DFT results

Formula	Space group	System	Theory	Result
HfZrTiS6	Cm	-1.2% [010] uniaxial strain	PET-OMAD-S+D3(BJ) (machine-learned potential)	energy relative to the unstrained cell 1.127 meV/atom; uniaxial stress, positive in tension -1.576 GPa
ZnMg3S3Se	R3m	ε_biax = +1% in the (11-20) plane	r²SCAN+D4	energy relative to the unstrained cell 1.503 meV/atom; mean in-plane stress, positive in tension 1.071 GPa
B3As2Sb	I-4m2	ε_biax = -2% in the (001) plane	r²SCAN	energy relative to the unstrained cell 11.19 meV/atom; mean in-plane stress, positive in tension -6.062 GPa
zinc-blende cadmium sulfide	F-43m	-1% [001] uniaxial strain	Stillinger-Weber (force field)	energy relative to the unstrained cell 0.689 meV/atom; uniaxial stress, positive in tension -0.887 GPa
monoclinic BaBiO3	C2/m	-1% biaxial strain in the (001) plane	GGA-PBEsol	energy relative to the unstrained cell 1.733 meV/atom; mean in-plane stress, positive in tension -1.716 GPa
CoNiAgIr	Pmm2	+1% uniaxial deformation along [010], cell otherwise fixed	SevenNet-l3i5 (machine-learned potential)	energy relative to the unstrained cell 1.276 meV/atom; uniaxial stress, positive in tension 2.965 GPa
tungsten dichloride dioxide (WO2Cl2)	Pmc2_1	ε_biax = -2% in the (100) plane	r²SCAN+rVV10	energy relative to the unstrained cell 10.31 meV/atom; mean in-plane stress, positive in tension -3.844 GPa
tantalum pentoxide (Ta2O5)	Pmmn	ε_biax = +3% in the (001) plane	SevenNet-l3i5+D3(BJ) (machine-learned potential)	energy relative to the unstrained cell 40.09 meV/atom; mean in-plane stress, positive in tension 14.22 GPa
TaMoVCrC2	P4mm	+2% [110] uniaxial strain	PET-OMat-S (machine-learned potential)	energy relative to the unstrained cell 6.814 meV/atom; uniaxial stress, positive in tension 9.105 GPa
arsenic triselenide (As2Se3)	C2/m	+3% [100] uniaxial strain	r²SCAN+D3(BJ)	energy relative to the unstrained cell 1.922 meV/atom; uniaxial stress, positive in tension 0.810 GPa
CdInAsS	R3m	+1.5% uniaxial strain along [0001], other dimensions held	GGA-PBEsol	energy relative to the unstrained cell 1.230 meV/atom; uniaxial stress, positive in tension 1.455 GPa
MoSeTe	R3m	+3% biaxial strain in the (0001) plane, other dimensions held	rev-vdW-DF2	energy relative to the unstrained cell 21.38 meV/atom; mean in-plane stress, positive in tension 4.916 GPa
BaPt2As	I-42d	-3% uniaxial strain along [110]	PET-OMat-S (machine-learned potential)	energy relative to the unstrained cell 2.026 meV/atom; uniaxial stress, positive in tension -0.760 GPa
Ti3Ir2NiAl3	P-62m	+1.5% biaxial strain in the (0001) plane	MACE-MPA-0 (machine-learned potential)	energy relative to the unstrained cell 4.716 meV/atom; mean in-plane stress, positive in tension 3.357 GPa
TaNi5	F-43m	-1.2% [111] uniaxial strain	EAM (force field)	energy relative to the unstrained cell 1.019 meV/atom; uniaxial stress, positive in tension -2.303 GPa
Ag10PtAu	Fmmm	ε_biax = +1.5% in the (100) plane	EAM (force field)	energy relative to the unstrained cell 3.601 meV/atom; mean in-plane stress, positive in tension 2.240 GPa